r2SCAN meta-GGA predicts that As substituting for P (next to 2 Ga and 2 In) in In3Ga5P2Sb6 (Pmm2) (1 in 4) has a calculated gap between the highest occupied and lowest unoccupied levels of 0.069 eV.

HSE06 hybrid DFT gives Mn substituting for Si in Zn2SiO4-V (Imma) (1 in 4) a calculated gap between the highest occupied and lowest unoccupied levels of 2.145 eV, a net μ_spin per cell of 3 μB and a maximum local spin moment of 2.850 μB.

B1WC predicts that a neutral Cr vacancy in HgCrF6 (R-3) (32-atom cell) has a calculated gap between the highest occupied and lowest unoccupied levels of 0.000 eV, a net μ_spin per cell of 2 μB and a maximum local spin moment of 1.018 μB.

HSE06 hybrid DFT gives Sn incorporated on the Ga sublattice (Sn_Ga) (site 2 of 3) in Ga3AlAs2Sb2 (P1) (1 out of 12) a calculated gap between the highest occupied and lowest unoccupied levels of 0.000 eV.

r2SCAN+rVV10 predicts that Pb incorporated on the Si sublattice (Pb_Si) (site 8 of 9) in Sn6GeSi9 (Cm) (1 out of 27) has a calculated gap between the highest occupied and lowest unoccupied levels of 0.000 eV.

r2SCAN+SOC predicts that Sn incorporated on the Bi sublattice (Sn_Bi) (8-fold site) in BaCaZnBi2 (Cmc2_1) (1 out of 12) has a calculated gap between the highest occupied and lowest unoccupied levels of 0.000 eV.

optB88-vdW predicts that Ir incorporated on the Ca sublattice (Ir_Ca) in ilmenite-type calcium stannate (1 out of 8) has a calculated gap between the highest occupied and lowest unoccupied levels of 0.000 eV.

GW (G0W0 from r2SCAN) gives the neutral F self-interstitial (F_i) in elpasolite-type K2LiFeF6 (Fm-3m) (30-atom supercell) a calculated gap between the highest occupied and lowest unoccupied levels of 2.259 eV.

r2SCAN meta-GGA predicts that Bi incorporated on the Cu sublattice (Bi_Cu) in cuprous oxide (Cu2O) (Pn-3m) (1 out of 16) (remark: doubtful: the moment doesn't fit the electron count, so bands are partly filled on this k-mesh) has a calculated gap between the highest occupied and lowest unoccupied levels of 0.000 eV.

optB88-vdW gives P substituting for S in Mo2SSe2Te (P-6m2) (12.5% P) a calculated gap between the highest occupied and lowest unoccupied levels of 0.000 eV.

r2SCAN+rVV10 predicts that TeAs2 (P-3m1) has a calculated gap between the highest occupied and lowest unoccupied levels of 0.000 eV.

vdW-DF-C09 predicts that chalcopyrite InGaSb2 has a calculated gap between the highest occupied and lowest unoccupied levels of 0.028 eV.

CAM-B3LYP predicts that Be incorporated on the Ni sublattice (Be_Ni) in 2H-barium nickelate (1 out of 6) has a calculated gap between the highest occupied and lowest unoccupied levels of 5.028 eV, a net μ_spin per cell of 2 μB and a maximum local spin moment of 0.707 μB.

RS-DDH gives Re incorporated on the Ga sublattice (Re_Ga) (site 2 of 2) in CaGa4O7 (C2/c) (1 out of 8) a calculated gap between the highest occupied and lowest unoccupied levels of 2.891 eV, a net μ_spin per cell of 2 μB and a maximum local spin moment of 1.035 μB.

r2SCAN meta-GGA gives a neutral P-site vacancy (V_P) (next to 4 Al) in InAlPSb (R3m) (32-atom supercell) a calculated gap between the highest occupied and lowest unoccupied levels of 0.000 eV.

DFT (PBEsol) predicts that a neutral Sb vacancy (site 4 of 6) in In4GaAlSb6 (P3m1) (36-atom cell) has a calculated gap between the highest occupied and lowest unoccupied levels of 0.000 eV.

r2SCAN+rVV10 predicts that K substituting for Ba in BaZn2Sb2 (Pnma) (12.5% K) has a calculated gap between the highest occupied and lowest unoccupied levels of 0.000 eV.

DFT (PBEsol) predicts that Bi incorporated on the Te sublattice (Bi_Te) (next to 1 Au and 2 Ga) in AuGa5Te8 (P-42m) (Bi doping level: 3.12%) has a calculated gap between the highest occupied and lowest unoccupied levels of 0.000 eV.

r2SCAN meta-GGA predicts that a neutral Sb-site vacancy (V_Sb) (site 3 of 5) in In7PAsSb5 (P1) (28-atom supercell) has a calculated gap between the highest occupied and lowest unoccupied levels of 0.000 eV.

revM06 predicts that In substituting for Nb (3-fold site) in Ba5Nb4O15 (P-3m1) (1 in 4) has a calculated gap between the highest occupied and lowest unoccupied levels of 1.712 eV, a net μ_spin per cell of 2 μB and a maximum local spin moment of 0.585 μB.

r2SCAN-L predicts that Ge incorporated on the Sb sublattice (Ge_Sb) in In4P3Sb (P1) (1 out of 4) has a calculated gap between the highest occupied and lowest unoccupied levels of 0.000 eV.

r2SCAN+SOC gives antiperovskite Ca3SnO (Pm-3m) a calculated gap between the highest occupied and lowest unoccupied levels of 0.000 eV.

DFT (PBEsol) gives Sn substituting for In in InAlBP3 (Pmn21) (1 in 4) a calculated gap between the highest occupied and lowest unoccupied levels of 0.000 eV.

DFT (PBEsol) gives a neutral Te-site vacancy (V_Te) (site 3 of 3) in Pb4SnSe2Te3 (Imm2) (30-atom supercell) a calculated gap between the highest occupied and lowest unoccupied levels of 0.089 eV.

DFT-LDA predicts that In4Ga4SiP5Sb2 (P3m1) (widely separated impurity pair) has a calculated gap between the highest occupied and lowest unoccupied levels of 0.000 eV.

r2SCAN meta-GGA predicts that P substituting for Te (next to 1 Cd and 3 Hg) in Cd3HgS2Te2 (R3m) (1 in 8) (remark: doubtful: the moment doesn't fit the electron count, so bands are partly filled on this k-mesh) has a calculated gap between the highest occupied and lowest unoccupied levels of 0.000 eV.

HSE06 hybrid DFT gives Sn5Ge3Si4 (P3m1) a calculated gap between the highest occupied and lowest unoccupied levels of 0.000 eV.

revM06 predicts that a neutral Al-on-Te antisite (Al_Te) (site 2 of 2) in SrAl2Te4 (Cccm) (28-atom supercell) has a calculated gap between the highest occupied and lowest unoccupied levels of 1.879 eV, a net μ_spin per cell of 1 μB and a maximum local spin moment of 0.155 μB.

r2SCAN+D3(BJ) gives vanadium incorporated on the Zr sublattice in Zr2TiSe6 (P-3m1) (1 out of 8) (remark: doubtful: the moment doesn't fit the electron count, so bands are partly filled on this k-mesh) a calculated gap between the highest occupied and lowest unoccupied levels of 0.000 eV.

HSE06 hybrid DFT gives Ge incorporated on the As sublattice (Ge_As) in In4P3As (I2_12_12_1) (1 out of 4) a calculated gap between the highest occupied and lowest unoccupied levels of 0.000 eV and a maximum local spin moment of 0.240 μB.

WC predicts that a neutral Pb-site vacancy (V_Pb) in SrPbTi2O6 (C2/m) (40-atom supercell) has a calculated gap between the highest occupied and lowest unoccupied levels of 1.260 eV.

DFT (PBEsol) predicts that In2Ga3P4Sb (P1) has a calculated gap between the highest occupied and lowest unoccupied levels of 0.000 eV.